First-principles data

| Formula | Space group | System | Functional | Remark | Result |
|---|---|---|---|---|---|
| Si vacancy near the SiO<sub>2</sub>/4H-SiC interface on the polar faces (model 3) | - | 0.6 Å into the 4H-SiC from interface 1, the Si face, (0001), of 4H-SiC against SiO2, at a site bonded to 3 C + 1 O | hybrid DFT (HSE06) | one site in one model; the defect moves or rebonds away from this site | net spin moment of the cell at charge 0 2 Bohr magnetons; shortest distance between C atoms on opposite sides of the vacancy, charge state 0 1.47 angstrom; highest Hirshfeld atomic spin density, on C, q = 0 1.11 Bohr magnetons |
| free-standing rutile (P42/mnm) TiO<sub>2</sub>(101) slab with 6 cation layers | - | 2×1 cell, with 1 × (3 O replaced by 2 N) on each face per 50 Å² cell | r2SCAN+rVV10 | not checked against measurements | mean cation–anion bond length in cation layer 1 (numbered from the surface, average of the two faces) 1.880 angstrom; mean cation–anion bond length in cation layer 2 (numbered from the surface, average of the two faces) 1.931 angstrom; mean cation–anion bond length in cation layer 3 (numbered from the surface, average of the two faces) 1.940 angstrom |
| hafnium zirconium oxide (HfZrO<sub>4</sub>) | P-1, #2 | platinum incorporated on the hafnium sublattice, an ordered alloy | DFT (r2SCAN) | - | d<sub>NN</sub>(Pt–O) at q = +2 1.93 angstrom; Pt dopant offset from the lattice site at q = +2 0.08 angstrom; d<sub>NN</sub>(Pt–O) at q = -2 1.97 angstrom; Pt dopant offset from the lattice site at q = -2 0.83 angstrom; d<sub>NN</sub>(Pt–O) at q = -4 1.93 angstrom; Pt dopant offset from the lattice site at q = -4 1.41 angstrom |
| alpha-Al<sub>2</sub>O<sub>3</sub> | - | defect pair of carbon incorporated on the aluminum sublattice and yttrium incorporated on the aluminum sublattice, charge +2, spin 1/2, about C1 symmetry, nucleus: Al with 6 O at 1.81 to 2.01 Å, 2.01 Å from the atom with the most spin | r2SCAN on HSE06 geometries | the isotropic part lacks core polarization | ²⁷Al isotropic hyperfine coupling constant -12.3 MHz; ²⁷Al dipolar hyperfine coupling b (A<sub>∥</sub> = a<sub>iso</sub> + 2b) 0.56 MHz |
| Al<sub>2</sub>O<sub>3</sub>/Al<sub>0.25</sub>Ga<sub>0.75</sub>N(0001) stack | - | N atom (bonded to 1 Al at 1.89 Å and 3 Ga at 1.95 to 1.97 Å; 3.9 Å from the defect's centre; 6.1 Å into the Al0.25Ga0.75N from the interface at the N face (000-1) of Al0.25Ga0.75N) at interstitial H (charge -1; 4.8 Å into the Al0.25Ga0.75N from the interface at the N face (000-1) of Al0.25Ga0.75N) in a stack | HSE06 ΔSCF | atoms' shifts narrowly missed their lab check; one small model of the interface; the glass has partly ordered | N 1s CLS vs. the mean BE in the defect-free Al<sub>0.25</sub>Ga<sub>0.75</sub>N interior -0.30 eV |
| gaseous InF3(C2H4) | - | name: (ethylene)trifluoroindium | G0W0@ωB97X-D3(BJ)//ωB97X-D3(BJ) | not checked against measurements | negative of the energy of occupied level 8 relative to vacuum, counted from the highest, degenerate levels grouped 16.8 eV; negative of the energy of occupied level 9 relative to vacuum, counted from the highest, degenerate levels grouped 18.3 eV; negative of the energy of occupied level 10 relative to vacuum, counted from the highest, degenerate levels grouped 21.5 eV; negative of the energy of occupied level 11 relative to vacuum, counted from the highest, degenerate levels grouped 25.8 eV; negative of the energy of occupied level 12 relative to vacuum, counted from the highest, degenerate levels grouped 26.9 eV; negative of the energy of occupied level 13 relative to vacuum, counted from the highest, degenerate levels grouped 34.9 eV |
| interstitial metal atom, Pb, in a-SiN:H with hydrogen concentration of 20 at.% | - | charge 0, mean over cells' lowest sites | DFT (r2SCAN) | the glass is a bond-switching model; the guest binds to a flaw of the glass in some cells | net Bader charge of Pb 1.19 e; net spin moment 0.0 Bohr magnetons |
| bilayer of H-WSTe (S-W-Te from the bottom) on H-WSTe (Te-W-S from the bottom) sliding from AbA BcB to AbA CaC stacking | - | sites lettered from the bottom, anions in capitals | DFT (LDA) | not checked against measurements | monolayer 2D elastic constant C11 129.4 N/m; monolayer 2D elastic constant C12 21.4 N/m |
| surface-bound CH<sub>3</sub>NHCH<sub>2</sub>CH<sub>2</sub>N(CH<sub>3</sub>)CH<sub>3</sub> on aluminum-terminated Ni<sub>2</sub>Al<sub>3</sub>(10-11) | - | - | detailed balance with unit sticking on r2SCAN+rVV10//rev-vdW-DF2 | the same calculation in rev-vdW-DF2 missed its lab check on binding energies | log10(k<sub>des</sub>/s⁻¹) at 200 °C -0.5; log10(k<sub>des</sub>/s⁻¹) at 300 °C 3.0; log10(k<sub>des</sub>/s⁻¹) at 400 °C 5.4 |
| reaction Ni(iPr-amd)2* → Ni(iPr-amd)* + iPr-amd* on Ni/Si-terminated NiSi(111) precovered with 3.9 CH3 per nm² | - | 1.54 nm² cell, iPr-amd: N,N'-diisopropylacetamidinate | RPBE//rev-vdW-DF2 | an adsorbed state may be short-lived; the surface itself rearranges; the layer rearranges into a higher form than its reference, and a lower one may exist; a lower path may have been missed; the reactant is unbound in this method, so this means little | E<sub>a</sub> from the adsorbed reactant 2.48 eV |
| In<sub>0.5</sub>Ga<sub>0.5</sub>As(110) slab, initially bare, with Cl surface coverage of 11.0 atoms per square nanometre | - | reaction Cl(g) → Cl(surface), 1.46 nm² cell | RPBE//r2SCAN+rVV10 | r2SCAN+rVV10 missed its lab check on metals; a rebuilt layer, which a real surface needn't reach; the alloy is an ordered stand-in | avg. reaction energy, zero to current coverage -2.58 eV |
| OH-terminated α-cristobalite SiO<sub>2</sub>(101) with 4.9 single Si-OH groups per nm² | - | band of the bend of OH bonded to Hf and Ta (mixed with the Hf-O stretch of O bonded to Hf and Ta; the lower in wavenumber of 2 such; one mode per cell) at the reacting site after the step Ta-O-H* + HfCl4 → Ta-O-HfCl3* + HCl (earlier: TaCl5 binds at O-H and loses Cl as HCl, then H2O replaces the grafted group's Cl with OH, releasing HCl (four times)), 1.6 nm² cell | DFT-PBEsol | such values missed their lab check in r2SCAN+rVV10; the product may have lower forms | harmonic frequency 534 cm^-1 |
| Si on Hf's site near the interface of monoclinic HfO2(001) on amorphous SiO2 | - | 3.9 Å into the monoclinic HfO2 from interface 1, at a site bonded to 7 O | DFT (r2SCAN) | one site in one model; a metastable level in HSE06; the same calculation in HSE06 missed its lab check | (0/-1) charge transition level above the VBM of monoclinic HfO<sub>2</sub> 4.16 eV; (-1/-2) charge transition level above the VBM of monoclinic HfO<sub>2</sub> 4.14 eV |
| wurtzite ZnO | - | defect pair of nitrogen incorporated on the oxygen sublattice and sodium incorporated on the zinc sublattice, charge +2, spin 1, about C1 symmetry | hybrid DFT (HSE06) | - | net spin magnetization summed over all N sites 1.16 electrons; net spin magnetization summed over all Na sites 0.01 electrons; net spin magnetization summed over all O sites 0.71 electrons; net spin magnetization summed over all Zn sites 0.12 electrons |
| cubic Y2O3 | Ia-3 | N on O's site next to N on O's site, charge +2, spin 1, about C2 symmetry, nucleus: O with 4 Y at 2.18 to 2.37 Å, 3.45 Å from the atom with the most spin, mean of 2 alike | hybrid DFT (HSE06) | - | isotropic part of the ¹⁷O hyperfine tensor -0.49 MHz; A<sub>dip</sub>(¹⁷O) (A∥ = A<sub>iso</sub> + 2A_dip) -0.67 MHz; ¹⁷O C<sub>Q</sub> -1.09 MHz; asymmetry parameter η 0.71; local spin population from Voronoi analysis 0.013 electrons; integrated p spin density inside the atomic PAW sphere 0.007 electrons |
| indium gallium oxide (amorphous, 2 In per 1 Ga) | - | O atom (bonded to 2 In and 1 Ga at 1.87 to 2.19 Å), defect-free, quenched sample 5 | DFT (r2SCAN) | such values missed their lab check; a learned potential made the glass | ¹⁷O quadrupole coupling C_Q (eQV_zz/h) 4.45 MHz; electric field gradient asymmetry parameter 0.51 |
| amorphous In2O3 | - | O atom (bonded to 4 In; 3.94 Å from the defect) at an O vacancy holding one H (charge +1; as H on metal; the missing O was bonded to 4 In; nearest metals In at 2.0 Å, In at 2.4 Å, In at 2.5 Å, In at 2.6 Å and In at 3.4 Å) | DFT (r2SCAN) | not checked against measurements; a learned potential made the glass; without the cell's charged background, about 0.2 eV higher per unit of positive charge; with the core hole its sign may differ | initial-state O 1s binding energy relative to the average for oxygen in the defect-free film -0.05 eV; initial-state O 1s core-level binding energy shift relative to the same atom in the defect-free structure 0.01 eV |
| Mo(C<sub>6</sub>H<sub>6</sub>)(CO)<sub>3</sub> adsorbed on Mo(110) with a precoverage of 1.7 C<sub>6</sub>H<sub>6</sub> nm⁻² | - | 1.75 nm² cell | rev-vdW-DF2 | - | net adsorbate charge (Bader partitioning of the electron density) -2.99 e; ΔΦ (after minus before adsorption) -0.35 eV; top harmonic vibrational frequency of the adsorbed species 3114 cm^-1 |
| Zn/Si co-substituted AlN in the layered hexagonal phase, kept flat, with cation-site fractions of 16.7% and 16.7%, respectively | - | clamped to the wurtzite phase's (0001) plane at -2% biaxial strain, one quasi-random Al32Zn8Si8N48 cell | r2SCAN+rVV10 | - | mean q<sub>B</sub>(Al) 2.51 e; mean q<sub>B</sub>(Zn) 1.11 e; mean q<sub>B</sub>(Si) 3.15 e; mean q<sub>B</sub>(N) -2.39 e |
| tetragonal (P42/nmc) HfO2 with Sr on 3.12% of the cation sites, compensating vacancies on 1.56% of the O sites and uncompensated vacancies on 3.12% of the O sites | - | stress-free, one quasi-random Hf31SrO61 cell | HSE06 on r2SCAN+rVV10 geometries | the same calculation in r2SCAN+rVV10 missed its lab check; the tetragonal cell is distorted, and is tetragonal only on average | ΔE vs. Pca2_1 34.1 meV per formula unit |
| indium gallium oxide (amorphous, 1 In per 5 Ga) | - | O atom (bonded to 3 Ga; 2.55 Å from the defect) at an O vacancy with one H 2.8 Å away (charge -1; as H on metal; the missing O was bonded to 3 Ga; the metals nearest to the vacant site are Ga at 1.5 Å, Ga at 1.7 Å, Ga at 2.2 Å, Ga at 3.2 Å and Ga at 3.3 Å) | HSE06 on r2SCAN geometries | such values missed their lab check; a learned potential made the glass; metals trap two of the electrons, and in HSE06 such forms are almost never as stable as charge +1 | ¹⁷O quadrupole coupling C_Q (eQV_zz/h) 5.28 MHz |
| low-density amorphous InGaZnO<sub>4</sub> (4.75 g/cm³) | - | O atom (neighbours Ga at 1.88 Å (which has 4 O), In at 2.10 Å (5 O), In at 2.14 Å (5 O); 3.61 Å from the defect) at an O vacancy holding one H (charge -1; as H on metal; the missing O was bonded to 2 In, 1 Ga and 1 Zn; nearest metals In at 1.7 Å, Ga at 2.0 Å, In at 2.4 Å, Zn at 2.7 Å and Zn at 3.4 Å) | DFT (r2SCAN) | not checked against measurements; a learned potential made the glass; it may ionize in a larger cell; metals trap two of the electrons, and in HSE06 such forms are almost never as stable as charge +1; without the cell's charged background, about 0.2 eV higher per unit of positive charge; with the core hole its sign may differ | initial-state O 1s binding energy relative to the average for oxygen in the defect-free film -0.15 eV; initial-state O 1s core-level binding energy shift relative to the same atom in the defect-free structure -0.47 eV |
| (V_O + N) complex near the SiO<sub>2</sub>/Si<sub>0.75</sub>Ge<sub>0.25</sub>(001) interface with Si<sub>0.75</sub>Ge<sub>0.25</sub> coherently strained to Si | - | 0.3 Å into the Si0.75Ge0.25 from interface 1 | hybrid DFT (HSE06) | one site in one model; not checked against measurements | nitrogen binding energy (positive when bound, relative to the free atom) for a charge-conserving reaction at q = 0 5.59 eV; energy gain on capture of a neutral N atom from vacuum (Fermi level at the centre of the Si<sub>0.75</sub>Ge<sub>0.25</sub> gap, positive if exothermic) 5.99 eV; binding energy with respect to free atomic nitrogen for a Fermi level at the Si<sub>0.75</sub>Ge<sub>0.25</sub> conduction-band edge (positive means favourable) 6.44 eV |
| wz-ZnO with a cation-site Be concentration of 8.33% | - | (0001) film at +3% biaxial strain, one quasi-random Zn44Be4O48 cell | r2SCAN+rVV10 | this method missed its lab check | ε<sub>∞</sub>,⊥ 4.24; high-frequency dielectric constant parallel to the c axis 4.23 |